{"formula": "wolframite-type MnO4W", "case": "on the r2SCAN+U structure", "xc": "PBEsol with its own U and V", "calculated band gap [eV]": 3.4}